GGA-PBEsol run on ordered Ga0.5Al0.5P [R3m, No. 160] finished: volume = 20 Å³ per atom
GGA-PBEsol run on PtPdNi2Si3Ge [Pm] finished: volume = 14 Å³ per atom